Simulation summary

A Ga atom (bonded to 4 N at 1.91 to 2.05 Å; 3.2 Å from the defect's centre; 4.3 Å into the GaN from the interface at the N face (000-1) of GaN) at a Ga vacancy (charge +3; 4.2 Å into the GaN from the interface at the N face (000-1) of GaN) in a stack of Al2O3 on GaN(0001) was studied in PBEsol ΔSCF on HSE06 geometries (remark: atoms' shifts narrowly missed their lab check; one small model of the interface; the glass has partly ordered; atoms move off their sites), where its contribution of final-state effects to the gallium 2p XPS peak shift from the mean position inside the GaN without the defect equals -0.06 eV.